Simulation summary

Crystal	Symmetry	Case	Method	Remark	Result
an extra In atom in amorphous TiO2	-	charge +3, mean over cells	r2SCAN+rVV10 on r2SCAN geometries	not checked against measurements; a learned potential made the glass; a lower path may be missing	barrier to diffuse 10 Å from its lowest-energy site 2.80 eV
As-substituted InP (F-43m, 3.12% As occupancy on the P site, 6.1×10²⁰ cm⁻³)	-	ordered array of charge-neutral dopants, undoped lattice constants from r2SCAN+rVV10	r2SCAN meta-GGA	not checked against measurements	mean Δa/a_0 (free cell) 0.101 %; Δa/a per unit doping concentration 1.65 Å^3; calculated lattice-strain contribution to the doping-induced band gap change -0.018 eV
atomic N adsorbed on Mo(110) precovered with 1.1 PhMe per nm²	-	1.75 nm² cell	r2SCAN+rVV10//rev-vdW-DF2	the same calculation in rev-vdW-DF2 missed its lab check on clean surfaces; the clean surface's cell may differ in width	adsorption energy relative to that on the clean surface (positive = destabilized) -0.05 eV
hydroxylated α-cristobalite SiO₂(101) (single silanols, 4.9 OH/nm²)	-	surface O atom (bonded to Si, and to V of the adsorbate; 0.3 Å below the adsorbate-free surface's top heavy atom) beside the adsorbed product of the step O-VO(OiPr)2* + H2O → O-V(OH)2(OiPr)2* (earlier: VO(OiPr)3 binds at O-H and loses OiPr as iPrOH), adsorbed at a surface density of 0.61 × 10¹⁴ per cm²	HSE06 ΔSCF on r2SCAN+rVV10 geometries	its lab check passed, but had no case like this; the product may have lower forms	E_B(O 1s) (adsorbate-free surface E_vac = 0, calibrated to one experimental line) 536.92 eV; ΔBE(O 1s) vs. the substrate peak -1.04 eV
step Ir(acac)3* → Ir(CH₃C(O)CC(CH₃)O)(acac)2* + H* on an Ir(211) slab carrying 5.5 preadsorbed H per nm²	-	1.82 nm² cell, acac: acetylacetonate	harmonic transition-state theory on optB88-vdW//rev-vdW-DF2	the same calculation in rev-vdW-DF2 missed its lab check on clean surfaces' barriers; may be too fast, as any rise to the separated fragments isn't counted	lg(k_fwd/s⁻¹) at 200 °C 4.2; lg(k_fwd/s⁻¹) at 300 °C 5.9; lg(k_fwd/s⁻¹) at 400 °C 7.0
diffusion of the Ta vacancy along the (11-21) twin boundary in WC-type TaN	-	-	r2SCAN meta-GGA	not checked against measurements	migration energy along [11̄00] 2.39 eV; migration energy along [112̄6̄] 2.39 eV; lowest-direction migration energy relative to bulk 0.34 eV; migration barrier in the easiest direction minus the bulk's, plus the segregation energy -0.71 eV
ruthenium metal	#225	under uniaxial strain perpendicular to (111), in-plane lattice parameters fixed	r2SCAN meta-GGA	run without spin, though a magnetic state lies lower at the highest stress	lowest phonon frequency at 3% tensile strain (small-supercell wavevectors, translational modes excluded, negative if imaginary) 0.51 THz
RuSi	Pm-3m	interstitial Ti	PBEsol on r2SCAN geometries	not checked against measurements; it pushes an atom of Si off its site	solution energy of Ti relative to bulk Ti 5.67 eV
hydroxylated wz-ZnO(0001) (5.6 μ-OH nm⁻²)	-	surface Zn atom (bonded to 4 O; 1.3 Å below the adsorbate-free surface's top heavy atom; one of 2 alike) beside intact adsorbed SiH2Cl2, adsorbed at a surface density of 0.92 × 10¹⁴ per cm²	PBEsol ΔSCF on r2SCAN+rVV10 geometries	its lab check passed, but had no case like this; the slab has an unscreened polarization field; the slab's own field lowers the top's lines by roughly 0.2 eV against the substrate's; its calibration, in a metal, may not carry over; at best metastable, as a reacted form is lower; a bond of the surface opens	E_B(Zn 2p3/2) (adsorbate-free surface E_vac = 0, calibrated to one experimental line) 1024.39 eV
non-crystalline HfO₂ bearing 6.7 OH nm⁻², then with Cl in place of OH at 6.7 nm⁻²	-	recoil ejection of HfCl from the surface, outward normal kick, whole HfCl moiety with shared ligands, anchored by 3 Hf-O, 3 Hf-Cl and 1 Cl-Hf bonds, Hf 3.66 Å below the highest atom, 1.19 nm² cell, 0 K	r2SCAN+rVV10 on r2SCAN geometries	not checked against measurements; a learned potential made the glass	energy required to fully detach neutral HfCl without re-optimisation of either fragment 19.53 eV
gas-phase ion-pair formation e⁻ + Ti(SiMe3)(OMe)3 → Ti(OMe)3⁺ + SiMe3⁻ + e⁻	-	-	B2GP-PLYP-D3(BJ)//ωB97X-D3(BJ)	not checked against measurements	thermodynamic threshold energy at 0 K 7.83 eV
bixbyite yttrium(III) oxide	-	Sc-on-Y substitution (Sc_Y), Y site surrounded by 6 O atoms averaging 2.28 Å away, m_tot(q = +1) = 1 μB, m_tot(q = 0) = 0 μB	HSE06 hybrid DFT	the host also self-traps holes; such energies were too low in their lab check	vertical photoionization energy for hole emission from charge state +1 1.58 eV